- gaseous Co(acac)(C2H4)⁺, quartet, cation of: (acetylacetonato)(ethylene)cobalt: ωB97X-D3(BJ) Hirshfeld charge q(Co) 0.57 e, q_Hirshfeld(acac) 0.07 e, net Hirshfeld charge on the ethylene ligand 0.36 e, spin population (Hirshfeld) of the cobalt atom 2.67, Hirshfeld ρs(acac) 0.29, Hirshfeld spin population on the C2H4 ligand 0.04